DFT results

Sb2O5 (C2/c) by r2SCAN + spin-orbit coupling (remark: The undoped crystal's own electrons and holes change the coefficient by 10 μV/K or more up to 10¹⁸ per cm³ at 900 K, and the second set's often at heavier doping and lower temperature too. Those values hang on the gap, and on giving electrons and holes the same relaxation time. r2SCAN usually makes a gap too narrow. HSE06 gives these bands a gap of 2.34 eV) => undoped carriers of each sign (900 K) 4.1e+16 per cm³
SiAs2Te4 (#166) by r2SCAN + spin-orbit coupling (remark: The undoped crystal's own electrons and holes change the coefficient by 10 μV/K or more up to 10²⁰ per cm³ at 300 K, up to 10²⁰ at 600 K and up to 10²¹ at 900 K, and the second set's often at heavier doping and lower temperature too. Those values, of which some even have their sign reversed, hang on the overlap, and on giving electrons and holes the same relaxation time. r2SCAN can close a real gap. HSE06 gives these bands a gap of 0.02 eV) => undoped carriers of each sign (300 K) 3.1e+19 per cm³, undoped carriers of each sign (600 K) 8e+19 per cm³, undoped carriers of each sign (900 K) 1.7e+20 per cm³
Ag6SbAsS6 (#146) by HSE06 + spin-orbit coupling => undoped carriers of each sign (900 K) 1e+15 per cm³
LaAsTe (#62) by HSE06 + spin-orbit coupling => undoped carriers of each sign (300 K) 6.4e+15 per cm³, undoped carriers of each sign (600 K) 9e+17 per cm³, undoped carriers of each sign (900 K) 6.9e+18 per cm³
La2ZnSnS5 (#36) by r2SCAN + spin-orbit coupling (remark: The undoped crystal's own electrons and holes change the coefficient by 10 μV/K or more up to 10¹⁹ per cm³ at 900 K, and the second set's often at heavier doping and lower temperature too. Those values hang on the gap, and on giving electrons and holes the same relaxation time. r2SCAN usually makes a gap too narrow. HSE06 gives these bands a gap of 1.09 eV) => undoped carriers of each sign (600 K) 6e+16 per cm³, undoped carriers of each sign (900 K) 1.5e+18 per cm³
Sc2SeS2 (Immm) by r2SCAN + spin-orbit coupling => undoped carriers of each sign (900 K) 8.4e+15 per cm³
lanthanum ditelluride (LaTe2) (#28) by r2SCAN + spin-orbit coupling (remark: The undoped crystal's own electrons and holes change the coefficient by 10 μV/K or more up to 10²⁰ per cm³ at 300 K, up to 10²⁰ at 600 K and up to 10²⁰ at 900 K, and the second set's often at heavier doping and lower temperature too. Those values hang on the overlap, and on giving electrons and holes the same relaxation time. r2SCAN can close a real gap. HSE06 gives these bands no gap) => undoped carriers of each sign (300 K) 6.4e+19 per cm³, undoped carriers of each sign (600 K) 1.2e+20 per cm³, undoped carriers of each sign (900 K) 1.8e+20 per cm³
BaNiN3 (#12) by HSE06 + spin-orbit coupling => undoped carriers of each sign (900 K) 3.3e+16 per cm³